Formula  Space group  Theory  Result
Ba2RhTeO6  #166  r2SCAN  mean Bader basin volume (Ba) 23.3 Å³; mean Bader basin volume (Rh) 12.2 Å³; mean Bader basin volume (Te) 9.8 Å³; mean Bader basin volume (O) 13.3 Å³
Ca3CuAl3Ge2  P-62m  r2SCAN  mean Bader basin volume (Ca) 13.6 Å³; mean Bader basin volume (Cu) 24.3 Å³; mean Bader basin volume (Al) 16.9 Å³; mean Bader basin volume (Ge) 33.1 Å³
Ca5Mg4  #12  r2SCAN  mean Bader basin volume (Ca) 20.0 Å³; mean Bader basin volume (Mg) 48.9 Å³
batisite (Na2BaTi2Si4O14)  #46  r2SCAN  mean Bader basin volume (Na) 8.9 Å³; mean Bader basin volume (Ba) 23.4 Å³; mean Bader basin volume (Ti) 7.2 Å³; mean Bader basin volume (Si) 2.7 Å³; mean Bader basin volume (O) 16.1 Å³
Cu5AuZnGa2  Cmc21  r2SCAN  mean Bader basin volume (Cu) 12.4 Å³; mean Bader basin volume (Au) 20.2 Å³; mean Bader basin volume (Zn) 13.6 Å³; mean Bader basin volume (Ga) 13.5 Å³
CaRh3Ge2  P6/mmm  r2SCAN  mean Bader basin volume (Ca) 13.8 Å³; mean Bader basin volume (Rh) 19.7 Å³; mean Bader basin volume (Ge) 14.7 Å³
Tl3CeBi2S6  #12  r²SCAN+rVV10  mean Bader basin volume (Tl) 30.0 Å³; mean Bader basin volume (Ce) 20.5 Å³; mean Bader basin volume (Bi) 22.1 Å³; mean Bader basin volume (S) 28.6 Å³
Ti2FeRh5B2  #127  r2SCAN  mean Bader basin volume (Ti) 9.7 Å³; mean Bader basin volume (Fe) 10.5 Å³; mean Bader basin volume (Rh) 16.3 Å³; mean Bader basin volume (B) 7.1 Å³
Sr2CaGe2  #127  r2SCAN  mean Bader basin volume (Sr) 21.9 Å³; mean Bader basin volume (Ca) 20.1 Å³; mean Bader basin volume (Ge) 41.5 Å³
YCuMg30O32  #123  r2SCAN  mean Bader basin volume (Y) 11.0 Å³; mean Bader basin volume (Cu) 10.6 Å³; mean Bader basin volume (Mg) 4.5 Å³; mean Bader basin volume (O) 14.2 Å³
HfCrGa2  Pnma  r2SCAN  mean Bader basin volume (Hf) 15.5 Å³; mean Bader basin volume (Cr) 12.9 Å³; mean Bader basin volume (Ga) 18.6 Å³
BaTi2As2O  #123  r2SCAN  mean Bader basin volume (Ba) 26.9 Å³; mean Bader basin volume (Ti) 10.0 Å³; mean Bader basin volume (As) 30.9 Å³; mean Bader basin volume (O) 12.4 Å³
Cu4Zn3  #148  r2SCAN  mean Bader basin volume (Cu) 12.4 Å³; mean Bader basin volume (Zn) 12.1 Å³
Nb(PF6)F4  #2  r²SCAN+rVV10  mean Bader basin volume (Nb) 9.0 Å³; mean Bader basin volume (P) 2.2 Å³; mean Bader basin volume (F) 14.0 Å³
Y2Cu3Al  #69  r2SCAN  mean Bader basin volume (Y) 16.0 Å³; mean Bader basin volume (Cu) 21.9 Å³; mean Bader basin volume (Al) 17.5 Å³
La2MgGa4Al3  #115  r2SCAN  mean Bader basin volume (La) 24.0 Å³; mean Bader basin volume (Mg) 6.8 Å³; mean Bader basin volume (Ga) 28.8 Å³; mean Bader basin volume (Al) 13.5 Å³